With DFT-r2SCAN, we obtain for an O atom (bonded to 1 Ga and 2 Zn; 3.42 Å from the defect) at interstitial H (charge +1; as a hydroxyl; nearest metals Zn at 2.3 Å, Ga at 2.4 Å, In at 2.5 Å, In at 2.8 Å and Zn at 3.0 Å) in amorphous InGaZnO₄ quenched at 3 K/ps (remark: not checked against measurements; a learned potential made the glass; includes a lasting rearrangement of the glass; without the cell's charged background, about 0.2 eV higher per unit of positive charge; with the core hole its sign may differ) an initial-state O 1s binding-energy shift (relative to its element's mean in the defect-free film) of -0.45 eV and an initial-state O 1s binding-energy shift (relative to the same atom without the defect) of 0.08 eV.

Calculations on an O atom (bonded to 1 In, 1 Ga and 1 Zn; 2.79 Å from the defect) at an O vacancy holding one H (charge +1; as H on metal; the missing O was bonded to 1 Ga and 2 Zn; nearest metals Zn at 1.9 Å, Ga at 1.9 Å, Zn at 2.3 Å, Zn at 3.5 Å and In at 3.6 Å) in amorphous In-Ga-Zn oxide (In:Ga:Zn = 1:1:4) with DFT-r2SCAN (remark: not checked against measurements; a learned potential made the glass; without the cell's charged background, about 0.2 eV higher per unit of positive charge; with the core hole its sign may differ) yield an initial-state O 1s binding-energy shift (relative to its element's mean in the defect-free film) of -0.19 eV and an initial-state O 1s binding-energy shift (relative to the same atom without the defect) of 0.18 eV.

Calculations on an O atom (bonded to 2 In and 1 Ga; 3.48 Å from the defect) at interstitial H (charge -1; as a hydroxyl; nearest metals Zn at 2.2 Å, Ga at 2.5 Å, Ga at 2.7 Å, In at 2.8 Å and Ga at 3.0 Å) in amorphous In-Ga-Zn oxide (In:Ga:Zn = 1:3:2) with DFT-r2SCAN (remark: not checked against measurements; a learned potential made the glass; it may ionize in a larger cell; metals trap two of the electrons, and in HSE06 such forms are almost never as stable as charge +1; includes a lasting rearrangement of the glass; without the cell's charged background, about 0.2 eV higher per unit of positive charge; with the core hole its sign may differ) yield an initial-state O 1s binding-energy shift (relative to its element's mean in the defect-free film) of -0.99 eV and an initial-state O 1s binding-energy shift (relative to the same atom without the defect) of -0.46 eV.

Calculations on an O atom (bonded to 1 In and 2 Ga; 3.75 Å from the defect) at an O vacancy holding two H (charge +2; as one H on metal and a hydroxyl; the missing O was bonded to 2 In and 1 Ga; nearest metals Ga at 1.9 Å, In at 2.3 Å, In at 2.3 Å, Ga at 3.6 Å and In at 3.7 Å) in amorphous In-Ga mixed oxide with a molar In-to-Ga ratio of 1:1 with DFT-r2SCAN (remark: not checked against measurements; a learned potential made the glass; without the cell's charged background, about 0.2 eV higher per unit of positive charge; with the core hole its sign may differ) yield an initial-state O 1s binding-energy shift (relative to its element's mean in the defect-free film) of -0.50 eV and an initial-state O 1s binding-energy shift (relative to the same atom without the defect) of -0.06 eV.

Calculations on an O atom (bonded to 3 In and 1 Zn; 2.52 Å from the defect) at an O vacancy (charge 0; the missing O was bonded to 4 In; nearest metals In at 2.0 Å, In at 2.1 Å, In at 2.3 Å, In at 2.4 Å and In at 3.5 Å) in amorphous In-Zn mixed oxide with a molar In-to-Zn ratio of 5:1 with DFT-r2SCAN (remark: not checked against measurements; a learned potential made the glass; it may ionize in a larger cell; with the core hole its sign may differ) yield an initial-state O 1s binding-energy shift (relative to its element's mean in the defect-free film) of 0.04 eV and an initial-state O 1s binding-energy shift (relative to the same atom without the defect) of 0.25 eV.

With DFT-r2SCAN, we obtain for an O atom (bonded to 2 In and 1 Ga; 2.89 Å from the defect) at interstitial H (charge -1; as a hydroxyl; nearest metals In at 2.4 Å, In at 2.5 Å, In at 2.6 Å, Ga at 2.9 Å and In at 2.9 Å) in amorphous In-Ga mixed oxide with a molar In-to-Ga ratio of 3:1 (remark: not checked against measurements; a learned potential made the glass; it may ionize in a larger cell; metals trap two of the electrons, and in HSE06 such forms are almost never as stable as charge +1; without the cell's charged background, about 0.2 eV higher per unit of positive charge; with the core hole its sign may differ) an initial-state O 1s binding-energy shift (relative to its element's mean in the defect-free film) of 0.09 eV and an initial-state O 1s binding-energy shift (relative to the same atom without the defect) of -0.16 eV.

With DFT-r2SCAN, we obtain for an O atom (bonded to 3 In; 3.52 Å from the defect) at an O vacancy (charge +2; the missing O was bonded to 3 In; nearest metals In at 2.1 Å, In at 2.1 Å, In at 2.3 Å, In at 3.5 Å and In at 3.6 Å) in amorphous In2O3 (remark: not checked against measurements; a learned potential made the glass; includes a lasting rearrangement of the glass; without the cell's charged background, about 0.2 eV higher per unit of positive charge; with the core hole its sign may differ) an initial-state O 1s binding-energy shift (relative to its element's mean in the defect-free film) of 0.07 eV and an initial-state O 1s binding-energy shift (relative to the same atom without the defect) of 0.10 eV.

With DFT-r2SCAN, we obtain for an O atom (neighbours Ga at 1.94 Å (which has 4 O), Zn at 2.06 Å (5 O), In at 2.07 Å (6 O), In at 2.23 Å (5 O)) in amorphous indium gallium zinc oxide with an atomic ratio of In:Ga:Zn = 2:1:1 (defect-free, quenched sample 4) (remark: not checked against measurements; a learned potential made the glass) an initial-state O 1s binding-energy shift (relative to its element's mean in the defect-free film) of 0.03 eV.

Calculations on an O atom (bonded to 1 In, 1 Ga and 2 Zn; 3.46 Å from the defect) at an O vacancy holding one H (charge -1; as H on metal; the missing O was bonded to 2 Ga and 2 Zn; nearest metals Ga at 1.3 Å, Zn at 1.8 Å, Zn at 2.0 Å, Zn at 3.1 Å and Ga at 3.6 Å) in amorphous In-Ga-Zn oxide (In:Ga:Zn = 1:3:6) with DFT-r2SCAN (remark: not checked against measurements; a learned potential made the glass; metals trap two of the electrons, and in HSE06 such forms are almost never as stable as charge +1; includes a lasting rearrangement of the glass; without the cell's charged background, about 0.2 eV higher per unit of positive charge; with the core hole its sign may differ) yield an initial-state O 1s binding-energy shift (relative to its element's mean in the defect-free film) of 0.24 eV and an initial-state O 1s binding-energy shift (relative to the same atom without the defect) of -0.08 eV.

Calculations on an O atom (bonded to 1 Ga and 3 Zn; 2.52 Å from the defect) at interstitial H (charge -1; as a hydroxyl; nearest metals Zn at 2.4 Å, Zn at 2.4 Å, Zn at 2.4 Å, Ga at 2.9 Å and Zn at 2.9 Å) in amorphous Ga-Zn mixed oxide with a molar Ga-to-Zn ratio of 1:5 with DFT-r2SCAN (remark: not checked against measurements; a learned potential made the glass; metals trap two of the electrons, and in HSE06 such forms are almost never as stable as charge +1; without the cell's charged background, about 0.2 eV higher per unit of positive charge; with the core hole its sign may differ) yield an initial-state O 1s binding-energy shift (relative to its element's mean in the defect-free film) of 0.16 eV and an initial-state O 1s binding-energy shift (relative to the same atom without the defect) of 0.12 eV.

Calculations on an O atom (bonded to 3 In and 1 Ga; 2.88 Å from the defect) at interstitial H (charge -1; as H on metal; nearest metals In at 1.8 Å, Ga at 1.8 Å, In at 3.1 Å, Ga at 3.1 Å and In at 3.4 Å) in amorphous indium gallium zinc oxide with an atomic ratio of In:Ga:Zn = 3:1:1 with DFT-r2SCAN (remark: not checked against measurements; a learned potential made the glass; usually not the lowest form at this charge; without the cell's charged background, about 0.2 eV higher per unit of positive charge; with the core hole its sign may differ) yield an initial-state O 1s binding-energy shift (relative to its element's mean in the defect-free film) of 0.30 eV and an initial-state O 1s binding-energy shift (relative to the same atom without the defect) of -0.04 eV.

With DFT-r2SCAN, we obtain for an O atom (bonded to 3 Ga; 2.73 Å from the defect) at an O vacancy holding one H (charge -1; as H on metal; the missing O was bonded to 3 Ga; nearest metals Ga at 1.6 Å, Ga at 1.6 Å, Ga at 2.1 Å, Ga at 3.3 Å and Ga at 3.4 Å) in non-crystalline Ga₂O₃ (remark: not checked against measurements; a learned potential made the glass; metals trap two of the electrons, and in HSE06 such forms are almost never as stable as charge +1; without the cell's charged background, about 0.2 eV higher per unit of positive charge; with the core hole its sign may differ) an initial-state O 1s binding-energy shift (relative to its element's mean in the defect-free film) of 0.04 eV and an initial-state O 1s binding-energy shift (relative to the same atom without the defect) of -0.05 eV.

Calculations on an O atom (bonded to 3 Ga; 2.52 Å from the defect) at interstitial H (charge +1; as a hydroxyl; nearest metals Ga at 2.2 Å, Ga at 2.3 Å, Ga at 2.6 Å, Ga at 2.8 Å and Ga at 3.4 Å) in amorphous Ga-Zn mixed oxide with a molar Ga-to-Zn ratio of 2:1 with DFT-r2SCAN (remark: not checked against measurements; a learned potential made the glass; without the cell's charged background, about 0.2 eV higher per unit of positive charge; with the core hole its sign may differ) yield an initial-state O 1s binding-energy shift (relative to its element's mean in the defect-free film) of -0.11 eV and an initial-state O 1s binding-energy shift (relative to the same atom without the defect) of -0.19 eV.

With DFT-r2SCAN, we obtain for an O atom (bonded to 2 Ga and 1 Zn; to 1 In and 2 Ga without the defect; 1.88 Å from the defect) at interstitial H (charge -1; as a hydroxyl; nearest metals Zn at 2.2 Å, In at 2.5 Å, In at 2.7 Å, Ga at 3.3 Å and Ga at 3.3 Å) in amorphous In-Ga-Zn oxide (In:Ga:Zn = 3:1:2) (remark: not checked against measurements; a learned potential made the glass; the structure isn't a minimum in HSE06; it may ionize in a larger cell; metals trap two of the electrons, and in HSE06 such forms are almost never as stable as charge +1; includes a lasting rearrangement of the glass; without the cell's charged background, about 0.2 eV higher per unit of positive charge; with the core hole its sign may differ) an initial-state O 1s binding-energy shift (relative to its element's mean in the defect-free film) of 0.32 eV and an initial-state O 1s binding-energy shift (relative to the same atom without the defect) of -0.06 eV.

Calculations on an O atom (bonded to 1 In, 1 Ga and 1 Zn; 2.83 Å from the defect) at interstitial H (charge +1; as a hydroxyl; nearest metals Ga at 2.4 Å, In at 2.6 Å, In at 2.7 Å, In at 2.8 Å and In at 3.1 Å) in amorphous indium gallium zinc oxide with an atomic ratio of In:Ga:Zn = 2:1:3 with DFT-r2SCAN (remark: not checked against measurements; a learned potential made the glass; without the cell's charged background, about 0.2 eV higher per unit of positive charge; with the core hole its sign may differ) yield an initial-state O 1s binding-energy shift (relative to its element's mean in the defect-free film) of 0.26 eV and an initial-state O 1s binding-energy shift (relative to the same atom without the defect) of 0.10 eV.

Calculations on an O atom (bonded to 1 In and 2 Ga; 2.67 Å from the defect) at an O vacancy holding one H (charge +1; as H on metal; the missing O was bonded to 1 In and 2 Ga; nearest metals Ga at 1.7 Å, In at 2.0 Å, Ga at 2.8 Å, Ga at 2.9 Å and Ga at 3.3 Å) in amorphous In-Ga-Zn oxide (In:Ga:Zn = 2:3:1) with DFT-r2SCAN (remark: not checked against measurements; a learned potential made the glass; without the cell's charged background, about 0.2 eV higher per unit of positive charge; with the core hole its sign may differ) yield an initial-state O 1s binding-energy shift (relative to its element's mean in the defect-free film) of -0.39 eV and an initial-state O 1s binding-energy shift (relative to the same atom without the defect) of -0.18 eV.